Simulation summary

According to HSE06-D3(BJ)//r2SCAN+rVV10 with a ωB97M-V cluster correction, the etch step (*Ge)(*GeH)2GeCl + H2O(g) → (*Ge)(*GeH)GeCl(OH) + *GeH2 (H2O breaking the Ge-Ge chain bond) on Ge(110), with one H on each top Ge atom (1.36 nm² cell) (remark: not checked against measurements) has a reactant adsorption energy (negative if bound) of -0.22 eV and an energy change on forming the product from the separated reactants of 1.18 eV.
At the rev-vdW-DF2//r2SCAN+rVV10 level, the etch step (*C)2(*CH)CH + OH(g) → (*C)2(*CH)C• + H2O(g) (OH• taking H) on diamond(100)-(2×1), with one H on each dimer atom (1.01 nm² cell) (remark: not checked against measurements) shows an adsorption energy before reaction (negative if bound) of -0.56 eV, an E_rxn, isolated reactants to isolated products of -0.78 eV, a reaction energy to the adsorbed products, referenced to the separated reactants, excluding desorption of -1.12 eV and a desorption energy of the volatile product of 0.35 eV.
At the rev-vdW-DF2//r2SCAN+rVV10 level, the etch step (*Si)Si(OH)3 + HF(g) → *SiH + SiF(OH)3(g) (HF breaking the last Si-Si back bond; once the site has reacted with 2 H2O) on Si(110) surface with each topmost Si atom bonded to one H atom (lateral cell size: 1.25 nm²) (remark: not checked against measurements) shows a reactant adsorption energy (negative if bound) of -0.47 eV.
At the r2SCAN+rVV10 level, the reaction C2H4(g) → C2H4* (addition to dangling bonds; one C atom bonds to the bare site) at a bare Si atom on otherwise H-covered cubic SiC(001)-2×1 (3C polytype) (H* on an Si next to the site, 1.52 nm² cell) (remark: not checked against measurements) shows an adsorption energy before reaction (negative if bound) of -0.21 eV and an E(product) − E(separated reactants) of -0.88 eV.
According to rev-vdW-DF2//r2SCAN+rVV10, the reaction PH3(g) + CH3* → PH2* + CH4(g) (exchange with a surface group; the molecule's H atom bonds to the surface group's C atom, and the rest of the molecule stays on the surface) at a surface Ga atom on otherwise clean GaP(110) (a neighbouring P bears H, 1.25 nm² cell) (remark: not checked against measurements) has a reactant adsorption energy (negative if bound) of -0.82 eV, an E(separated products) − E(separated reactants) of -0.69 eV, a ΔE_rxn from separated reactants to products still adsorbed on the surface of -0.89 eV and an E_des of the gas-phase product of 0.20 eV.
At the r2SCAN+rVV10 level, the reaction N-H* + Pt(MeCp)Me3 → N-Pt(MeCp)Me2* + CH4 (first ligand exchange) on NH2/NH-terminated β-Si3N4(0001) (6.0 and 6.0 nm⁻², respectively) (computational cell spanning 1.50 nm^2) (remark: not checked against measurements) shows a reactant adsorption energy (negative if bound) of -0.66 eV, an E(separated products) − E(separated reactants) of 0.24 eV, an E(separated products) − E(separated reactants) at the best site found of -0.01 eV, a ΔE_rxn from separated reactants to products still adsorbed on the surface of 0.20 eV and an E_des of the gas-phase product of 0.04 eV.
At the rev-vdW-DF2//r2SCAN+rVV10 level, the reaction MoO2Cl2 → MoO2Cl* + Cl* (dissociative adsorption) on bare cubic TaN(100), distorted (1.54 nm² simulation cell) (remark: not checked against measurements; its electronic state is in doubt; other bonds change too; the ideal slab's distortion is peculiar to this cell) shows an adsorption energy before reaction (negative if bound) of -5.82 eV and an E(product) − E(separated reactants) of -4.90 eV.
At the r2SCAN+rVV10 level, the reaction O-VOCl2* + NH3 → O-VOCl(NH2)* + HCl (co-reactant's ligand exchange; following O-H* + VOCl3 → O-VOCl2* + HCl; the grafted V is bonded to one O of the surface) on hydroxylated α-cristobalite SiO2(101) with 4.9 single silanols per nm² (1.63 nm² simulation cell) (remark: not checked against measurements) shows an adsorption energy before reaction (negative if bound) of -0.93 eV, an energy of reaction between isolated reactants and isolated products of 0.58 eV, an energy of the separated products relative to the separated reactants, at the best site found of 0.37 eV, a reaction energy to the adsorbed product state, referenced to the separated reactants, before desorption of 0.06 eV and a desorption energy of the gas-phase product of 0.51 eV.
According to HSE06-D3(BJ)//r2SCAN+rVV10, the reaction SiH4(g) → SiH3* + H* (dissociative adsorption; SiH3 goes to the Al atom and H to the N atom) at two top atoms that face each other across a trough (bare Al and bare N) on bare AlN(10-10) surface (1.23 nm² simulation cell) (remark: not checked against measurements) has an adsorption energy before reaction (negative if bound) of -0.66 eV and an E(product) − E(separated reactants) of -1.82 eV.
At the rev-vdW-DF2//r2SCAN+rVV10 level, the reaction H2 → H* + H* (dissociative adsorption) on bare Re(0001) surface (1.05 nm² simulation cell) (remark: not checked against measurements) shows an adsorption energy before reaction (negative if bound) of -0.41 eV and an E(product) − E(separated reactants) of -1.41 eV.
At the r2SCAN+rVV10 level, the reaction OH* + EtOH → OEt* + H2O (surface group's replacement) on hydroxylated β-Ga2O3(010), with 5.8 terminal OH and 5.8 bridging OH per nm² (1.37 nm² cell) (remark: not checked against measurements) shows an adsorption energy before reaction (negative if bound) of -1.11 eV, an energy of reaction between isolated reactants and isolated products of -0.09 eV, a reaction energy to the adsorbed product state, referenced to the separated reactants, before desorption of -0.71 eV and a desorption energy of the gas-phase product of 0.62 eV.
At the HSE06-D3(BJ)//r2SCAN+rVV10 level, the reaction O-Ti(OiPr)3* + H2O → O-Ti(OH)(OiPr)2* + iPrOH (co-reactant's ligand exchange; following O-H* + Ti(OiPr)4 → O-Ti(OiPr)3* + iPrOH; the grafted Ti is bonded to two O and one OH of the surface) on a-Ta2O5 surface, OH coverage 4.7 nm⁻² (1.27 nm² simulation cell) (remark: not checked against measurements; one patch of a glass that a learned potential made) shows an adsorption energy before reaction (negative if bound) of -0.64 eV, an energy of reaction between isolated reactants and isolated products of 1.06 eV, an energy of the separated products relative to the separated reactants, at the best site found of 0.16 eV, a reaction energy to the adsorbed product state, referenced to the separated reactants, before desorption of 0.24 eV and a desorption energy of the gas-phase product of 0.81 eV.
At the HSE06-D3(BJ)//r2SCAN+rVV10 level, the reaction O-SnI3* + H2O → O-SnI2(OH)* + HI (co-reactant's ligand exchange; following O-H* + SnI4 → O-SnI3* + HI; the grafted Sn is bonded to two O of the surface; one surface proton has also moved) on hydroxylated wurtzite ZnO(0001) (5.6 bridging OH nm⁻²) (1.08 nm² simulation cell) (remark: not checked against measurements; the polar slab has an unscreened field) shows an adsorption energy before reaction (negative if bound) of -1.28 eV and an energy of the separated products relative to the separated reactants, at the best site found of 1.10 eV.
At the r2SCAN+rVV10 level, the reaction Sb(CH3)3(g) → Sb(CH3)2* + CH3* (dissociative adsorption; Sb(CH3)2 goes to the P atom and CH3 to the In atom) at two bonded surface atoms (bare In and bare P) on clean (110) surface of InP (computational cell spanning 1.47 nm^2) (remark: not checked against measurements) shows a reactant adsorption energy (negative if bound) of -1.11 eV and an E(product) − E(separated reactants) of -1.24 eV.
At the r2SCAN+rVV10 level, the reaction BCl3(g) → BCl2* + Cl* (dissociative adsorption; BCl2 goes to the Ge atom and Cl to the Sn atom) at the two atoms of one dimer (bare Ge and bare Sn) on 2×1-reconstructed Ge(001), otherwise H-terminated (2.56 nm² simulation cell) (remark: not checked against measurements) shows an adsorption energy before reaction (negative if bound) of -0.73 eV and an E(product) − E(separated reactants) of -1.48 eV.
According to RPBE//r2SCAN+rVV10, the reaction O-H* + InCp → O-In* + CpH (first ligand exchange) on hydroxylated (110) face of rutile SnO2 with 4.7 terminal OH and 4.7 bridging OH per nm² (1.29 nm² simulation cell) (remark: not checked against measurements; a bond of the adsorbed molecule has already changed; sensitive to the slab's thickness) has an adsorption energy before reaction (negative if bound) of -0.56 eV.
According to r2SCAN+rVV10, the reaction O-Hf(C5H5)(NMe2)2* + H2O → O-Hf(C5H5)(NMe2)(OH)* + HNMe2 (co-reactant's ligand exchange; following O-H* + HfCp(NMe2)3 → O-Hf(C5H5)(NMe2)2* + HNMe2; the grafted Hf is bonded to one O and one OH of the surface) on amorphous HfO2 with 6.7 OH per nm² (1.19 nm² cell) (remark: not checked against measurements; one patch of a glass that a learned potential made) has an adsorption energy before reaction (negative if bound) of -0.89 eV, an energy of reaction between isolated reactants and isolated products of -0.93 eV, a reaction energy to the adsorbed product state, referenced to the separated reactants, before desorption of -1.67 eV and a desorption energy of the gas-phase product of 0.73 eV.
At the r2SCAN+rVV10 level, the etch step (*NH)(*O)Si(OH)2 + H2O(g) → (*O)Si(OH)3 + *NH2 (H2O breaking the Si-N back bond; once the site has reacted with 1 H2O) on amorphous Si2N2O with 1.7 NH2, 3.4 OH and 3.4 NH per nm² (at the Si that starts bonded to O at 1.62, O at 1.63, O at 1.66 and N at 1.71 Å, whose 1.71 Å bond breaks, 1.18 nm² cell) (remark: not checked against measurements; one patch of a glass that a learned potential made; one site of one small amorphous model; the surface is metastable, as it has a lower form) shows a reactant adsorption energy (negative if bound) of -0.75 eV and an energy change on forming the product from the separated reactants at the most favourable site identified of 0.68 eV.
At the RPBE//r2SCAN+rVV10 level, the reaction O-H* + ZrCp(NMe2)3 → O-Zr(C5H5)(NMe2)2* + HNMe2 (first ligand exchange) on hydroxylated bixbyite In2O3(111) (3.4 bridging OH nm⁻²) (1.78 nm² simulation cell) (remark: not checked against measurements) shows an adsorption energy before reaction (negative if bound) of 1.33 eV, an energy of reaction between isolated reactants and isolated products of 0.82 eV, an energy of the separated products relative to the separated reactants, at the best site found of 0.22 eV, a reaction energy to the adsorbed product state, referenced to the separated reactants, before desorption of 1.03 eV and a desorption energy of the gas-phase product of -0.21 eV.
According to HSE06-D3(BJ)//r2SCAN+rVV10, the reaction W(CO)6 → W(CO)5* + CO (neutral ligand's displacement) on hydroxylated α-Al2O3(0001), with 15.3 bridging OH per nm² (1.37 nm² cell) (remark: not checked against measurements) has an adsorption energy before reaction (negative if bound) of -0.57 eV, an energy of reaction between isolated reactants and isolated products of 0.40 eV, an energy of the separated products relative to the separated reactants, at the best site found of 0.16 eV, a reaction energy to the adsorbed product state, referenced to the separated reactants, before desorption of 0.17 eV and a desorption energy of the gas-phase product of 0.23 eV.
At the ωB97M-V//r2SCAN+rVV10 level, the ligand transfer F* + HCOOH → HCOO* + HF, which hands HCOO to a top In atom (originally bonded to 6 F) on InF3(01-12) (1.17 nm² cell) (remark: not checked against measurements) shows an adsorption energy before reaction (negative if bound) of -1.10 eV, a reaction energy to the adsorbed products, referenced to the separated reactants, excluding desorption of -0.36 eV and an overall reaction energy for the lowest-energy surface structure found, separated reactants to separated products of -0.65 eV.
At the rev-vdW-DF2//r2SCAN+rVV10 level, the reaction NH3(g) + H* → NH2* + H2(g) (exchange with a surface group; the molecule's H atom bonds to the surface group's H atom, and the rest of the molecule stays on the surface) at a surface In atom on otherwise clean InN(10-10) (1.61 nm² cell) (remark: not checked against measurements) shows an adsorption energy before reaction (negative if bound) of -1.39 eV, an energy of reaction between isolated reactants and isolated products of -0.32 eV, a reaction energy to the adsorbed product state, referenced to the separated reactants, before desorption of -0.41 eV and a desorption energy of the gas-phase product of 0.09 eV.
According to RPBE//r2SCAN+rVV10, the reaction N-H* + ZrCp(NMe2)3 → N-Zr(C5H5)(NMe2)2* + HNMe2 (first ligand exchange) on NH-terminated TiN(111) with NH at every N site of the next layer (0.93 nm² simulation cell) (remark: not checked against measurements) has an adsorption energy before reaction (negative if bound) of 0.70 eV, an energy of reaction between isolated reactants and isolated products of 1.21 eV and a reaction energy to the adsorbed product state, referenced to the separated reactants, before desorption of 3.17 eV.
According to HSE06-D3(BJ)//r2SCAN+rVV10, the reaction O-Zr(OMe)3* + H2O → O-Zr(OH)(OMe)2* + MeOH (co-reactant's ligand exchange; following O-H* + Zr(OMe)4 → O-Zr(OMe)3* + MeOH; the grafted Zr is bonded to two O of the surface) on hydroxylated monoclinic ZrO2(-111) surface bearing 4.5 bridging OH per nm² (computational cell spanning 1.33 nm^2) (remark: not checked against measurements) has a reactant adsorption energy (negative if bound) of -1.09 eV, an E(separated products) − E(separated reactants) of 0.16 eV, an E(separated products) − E(separated reactants) at the best site found of 0.12 eV, a ΔE_rxn from separated reactants to products still adsorbed on the surface of -0.48 eV and an E_des of the gas-phase product of 0.64 eV.